Simulation summary

SrLa2O4 [Pnma] was studied in r²SCAN, where its net spin moment equals 0.00 μ_B/atom.

Ta$_8$Nb$_8$InSe$_6$S [No. 25] was studied in r2SCAN+rVV10, where its net spin moment equals 0.00 μ_B/atom.